tetragonal zinc beryllium sulfide (Zn₃BeS₄) [No. 121] by r2SCAN+rVV10 -> calculated direct gap Eg^dir 3.38 eV
orthorhombic K₂V₂Mo₂SiO₁₂ [No. 19] by HSE06 -> calculated direct gap Eg^dir 2.14 eV, calculated E_gap with SO coupling 2.14 eV
tetragonal cadmium beryllium telluride (CdBeTe₂) [No. 122] by HSE06 -> calculated direct gap Eg^dir 2.67 eV
PrLuO2I2 [P4mm] by HSE06 (remark: 4f levels left out) -> calculated direct gap Eg^dir 4.38 eV, calculated E_gap with SO coupling 4.01 eV
zinc-blende gallium arsenide [No. 216] by HSE06 -> calculated direct gap Eg^dir 1.28 eV, calculated E_gap with SO coupling 1.17 eV, calculated density 5.24 g/cm^3, signed distance to the hull of all other phases (positive above) -451 meV/atom; vs measured: band gap = 1.43 eV (sphalerite, at Γ), density = 5.32 g/cm³ (semi-insulating)
NaGa(PO4)F [C2/c] by HSE06 -> calculated direct gap Eg^dir 6.33 eV
monoclinic ordered Cs₀.₅Rb₀.₅Si [No. 15] by HSE06 -> calculated direct gap Eg^dir 2.07 eV, calculated E_gap with SO coupling 1.89 eV
tetragonal zinc sulfate [No. 82] by HSE06 -> calculated direct gap Eg^dir 7.09 eV, calculated density 2.82 g/cm^3, signed distance to the hull of all other phases (positive above) -66 meV/atom; vs measured: ZnSO4 (Pnma): density = 3.8 g/cm³
tetragonal cesium gallium telluride (CsGaTe₂) [No. 140] by HSE06 -> calculated direct gap Eg^dir 2.22 eV, calculated E_gap with SO coupling 1.48 eV
KHfO(AsO4) [Pna21] by HSE06 -> calculated direct gap Eg^dir 5.67 eV, calculated E_gap with SO coupling 5.67 eV
orthorhombic bismuth indate [No. 62] by HSE06 -> calculated direct gap Eg^dir 3.24 eV
rhombohedral Cs₂YSb₄O₁₂F [No. 148] by HSEsol -> calculated direct gap Eg^dir 4.31 eV, calculated density 5.19 g/cm^3, signed distance to the hull of all other phases (positive above) 45 meV/atom